With HSE06, we obtain for an N(Ga)2(Al) dangling-bond defect near the interfaces of Si3N4 with the polar faces of Al0.25Ga0.75N (1.0 Å into the Al0.25Ga0.75N from interface 2, the N face, (000-1), of Al0.25Ga0.75N against Si3N4, total charge 0, reaction: N• + H2 → N-H + H) (remark: one path at one site in one model; the dangling bond's spin starts on another atom; the bonds that change differ from those named; the released atom ends up bonded, not free; an end point may not be fully relaxed; more than one step, with one saddle converged; the path dips below its start; not checked against measurements) a ΔE‡ (forward) of 0.23 eV. With HISS, we obtain for V_O near the m-HfO2(001)/a-SiO2 interface (2.2 Å into the amorphous SiO2 from interface 1, total charge 0, reaction: among the atoms of Si-Si + a free H atom, a step that breaks Si-Si and Si-O and forms Si-H) (remark: one path at one site in one model; a more direct path may be much lower; not checked against measurements) a ΔE‡ (forward) of 0.09 eV and a reverse activation energy of 1.35 eV. Calculations on an N dangling-bond defect (Ga2Al back-bonded) in the near-interface region of the Al2O3/Al0.25Ga0.75N(0001) stack (1.1 Å into the Al0.25Ga0.75N from interface 2, the N face, (000-1), of Al0.25Ga0.75N against Al2O3, total charge 0, reaction: N• + H2 → N-H + H) with r2SCAN+rVV10 (remark: one path at one site in one model; the start was held apart, and is no minimum; a doubtful saddle; no saddle lies above both ends; not checked against measurements) yield a ΔE‡ (forward) of 0.00 eV. With r2SCAN, we obtain for a Si dangling bond (backed by three Si, a model of the Pb1 centre) near the interface of SiO2 on Si(001) (model 2) (1.1 Å into the Si from interface 2, total charge +1, reaction: Si-H + H in a bond of the channel → bare Si + H2) (remark: one path at one site in one model; the same calculation in HSE06 missed its lab check) a ΔE‡ (forward) of 0.87 eV, a reverse activation energy of 0.51 eV and a total-energy change from initial to final state of 0.37 eV. With RPBE, we obtain for an N dangling bond (backed by two Si) near the interface of Si4O5N2 on Si(001) (3.7 Å into the amorphous Si4O5N2 from interface 2, total charge 0, reaction: N-H → bare N + H on a nearby anion) (remark: one path at one site in one model; not checked against measurements) a ΔE‡ (forward) of 2.74 eV, a reverse activation energy of 0.27 eV and a total-energy change from initial to final state of 2.47 eV. Calculations on a Si dangling bond backed by three Si atoms near the interface of SiO2 on Si0.75Ge0.25(001) under strain to Si (0.8 Å into the Si0.75Ge0.25 from interface 2, total charge 0, reaction: Si• + HF → Si-F + H) with r2SCAN+rVV10 (remark: one path at one site in one model; the released atom ends up bonded, not free; not checked against measurements) yield a ΔE‡ (forward) of 1.04 eV. Calculations on a vacant N site near the interface of SiO2 on both polar faces of GaN (1.3 Å into the GaN from interface 1, the Ga face, (0001), of GaN against SiO2, total charge +1, reaction: the N vacancy + H2 → 2 H on its cations) with r2SCAN (remark: one path at one site in one model; not checked against measurements) yield a ΔE‡ (forward) of 1.26 eV, a reverse activation energy of 1.87 eV and a total-energy change from initial to final state of -0.61 eV. With HSE06, we obtain for host Al-O bond close to the interface of an amorphous Al2O3 film on amorphous SiO2 (0.6 Å into the amorphous Al2O3 from interface 1, total charge 0, reaction: Al-O + H2 → Al-H + H-O) (remark: one path at one site in one model; not checked against measurements) a ΔE‡ (forward) of 1.91 eV, a reverse activation energy of 0.74 eV and a total-energy change from initial to final state of 1.16 eV. Calculations on host Ga-O bond close to the interface of an amorphous Al2O3 film on amorphous InGaZnO4 (2.3 Å into the amorphous InGaZnO4 from interface 1, total charge 0, reaction: among the atoms of Ga-O + HF, a step that breaks Ga-O and O-H and forms O-H) with HISS (remark: one path at one site in one model; a more direct path may be much lower; not checked against measurements) yield a ΔE‡ (forward) of 0.41 eV and a reverse activation energy of 0.75 eV. With RPBE, we obtain for oxygen vacancy (V_O) close to the interface between amorphous Al2O3 and amorphous In3GaZn2O8 (0.6 Å into the amorphous In3GaZn2O8 from interface 2, total charge 0, reaction: the O vacancy + H2 → 2 H on its cations) (remark: one path at one site in one model; more than one step, with one saddle converged; a lower spin state wasn't relaxed; not checked against measurements) a ΔE‡ (forward) of 0.52 eV. Calculations on a Ga dangling bond back-bonded to three N atoms near the interface of Si3N4 on the polar faces of GaN (0.6 Å into the GaN from interface 1, the Ga face, (0001), of GaN against Si3N4, total charge +1, reaction: Ga-H + H on an anion → bare Ga + H2) with HSE06 (remark: one path at one site in one model; not checked against measurements) yield a ΔE‡ (forward) of 1.37 eV, a reverse activation energy of 0.36 eV and a total-energy change from initial to final state of 1.00 eV. With r2SCAN, we obtain for host Zn-O bond close to the interface of an amorphous Al2O3 film on amorphous InGa3Zn2O8 (1.6 Å into the amorphous InGa3Zn2O8 from interface 1, total charge 0, reaction: Zn-O + H2 → Zn-H + H-O) (remark: one path at one site in one model; not checked against measurements) a ΔE‡ (forward) of 0.46 eV, a reverse activation energy of 0.23 eV and a total-energy change from initial to final state of 0.23 eV. Calculations on non-defect O atom near the interface of a-InGaZnO4 with an a-SiO2 overlayer (interface model 2) (6.6 Å into the amorphous InGaZnO4 from interface 1, total charge +1, reaction: O-H → H on another O, sought towards the channel's middle) with r2SCAN (remark: one path at one site in one model; not checked against measurements) yield a ΔE‡ (forward) of 0.37 eV, a reverse activation energy of 2.15 eV and a total-energy change from initial to final state of -1.79 eV. With r2SCAN, we obtain for a Si₂Ge≡Si• centre near the HfO2/SiO2/Si0.75Ge0.25(001) interface, Si0.75Ge0.25 pseudomorphically strained to Si (0.4 Å into the Si0.75Ge0.25 from interface 1, the upper (001) face of Si0.75Ge0.25 against SiO2, total charge +1, reaction: Si-H + H in a bond of the channel → bare Si + H2) (remark: one path at one site in one model; the reactants have a lower arrangement; the same calculation in HSE06 missed its lab check) a ΔE‡ (forward) of 0.85 eV and a total-energy change from initial to final state of 0.21 eV. Calculations on Si dangling bond with two Si and one O back bonds near the interface of Si(001) with a HfO2/SiO2 stack (0.6 Å into the Si from interface 1, the upper (001) face of Si against SiO2, total charge 0, reaction: Si-H → bare Si + H on a nearby anion) with r2SCAN (remark: one path at one site in one model; the same calculation in HSE06 missed its lab check) yield a ΔE‡ (forward) of 3.32 eV. Calculations on a Ga dangling bond (backed by three N) near the interface of Al2SiO5 on GaN(0001) (0.9 Å into the GaN from interface 1, the Ga face, (0001), of GaN against Al2SiO5, total charge +1, reaction: Ga-H + H on an anion → bare Ga + H2) with HISS (remark: one path at one site in one model; the reactants have a lower arrangement; not checked against measurements) yield a ΔE‡ (forward) of 0.18 eV and a total-energy change from initial to final state of -0.04 eV. With HISS, we obtain for Si DB with Si_2O backbonding near the HfO2/Si(001) interface (0.4 Å into the Si from interface 1, the upper (001) face of Si against HfO2, total charge 0, reaction: Si• + HF → Si-F + H) (remark: one path at one site in one model; the released atom ends up bonded, not free; an end point may not be fully relaxed; more than one step, with one saddle converged; the path dips below its start; the reactants have a lower arrangement; not checked against measurements) a ΔE‡ (forward) of 0.23 eV. Calculations on oxygen vacancy (V_O) close to the interface between amorphous HfO2 and amorphous In3GaZn2O8 (2.0 Å into the amorphous HfO2 from interface 1, total charge +2, reaction: H in the O vacancy + H on a nearby anion → the vacancy + H2) with HISS (remark: one path at one site in one model; not checked against measurements) yield a ΔE‡ (forward) of 0.42 eV, a reverse activation energy of 0.26 eV and a total-energy change from initial to final state of 0.17 eV. With HSE06, we obtain for a Si dangling bond bonded to two C atoms and one N atom near the interface between nitrided SiO2 and 4H-SiC(11-20) (0.6 Å into the 4H-SiC from interface 1, total charge 0, reaction: Si-H → H in one of that atom's back bonds) (remark: one path at one site in one model; the bonds that change differ from those named; this method missed its lab check) a ΔE‡ (forward) of 3.25 eV, a reverse activation energy of 0.60 eV and a total-energy change from initial to final state of 2.66 eV. With r2SCAN, we obtain for a regular O atom near the interface of amorphous Al2O3 on β-Ga2O3(-201) (5.4 Å into the amorphous Al2O3 from interface 2, total charge +1, reaction: O-H → H on another O, sought towards the channel's middle) (remark: one path at one site in one model; the reactants have a lower arrangement; not checked against measurements) a ΔE‡ (forward) of 0.51 eV. Calculations on oxygen vacancy (V_O) close to the interface between amorphous HfO2 and amorphous InGa3Zn2O8 (0.7 Å into the amorphous InGa3Zn2O8 from interface 1, total charge 0, reaction: the O vacancy + H2 → 2 H on its cations) with r2SCAN+rVV10 (remark: one path at one site in one model; an end point may not be fully relaxed; more than one step, with one saddle converged; not checked against measurements) yield a ΔE‡ (forward) of 1.42 eV. Calculations on a regular O atom near the interface of amorphous HfO2 on amorphous InGaZnO4 (4.1 Å into the amorphous InGaZnO4 from interface 2, total charge +1, reaction: O-H → H on another O, sought towards the channel's middle) with HSE06 (remark: one path at one site in one model; not checked against measurements) yield a ΔE‡ (forward) of 0.69 eV. Calculations on V_O near the interface of an amorphous Al2O3 layer on bixbyite In2O3(001) (5.2 Å into the amorphous Al2O3 from interface 1, total charge +1, reaction: H in the O vacancy → the vacancy + H on a nearby anion) with HISS (remark: one path at one site in one model; may include a change elsewhere in the stack; not checked against measurements) yield a ΔE‡ (forward) of 2.60 eV. Calculations on a regular Si-N bond near the interface of Si2N2O on Si(001) (2.2 Å into the amorphous Si2N2O from interface 1, total charge 0, reaction: Si-N + H2 → Si-H + H-N) with r2SCAN (remark: one path at one site in one model; not checked against measurements) yield a ΔE‡ (forward) of 0.85 eV, a reverse activation energy of 1.68 eV and a total-energy change from initial to final state of -0.83 eV.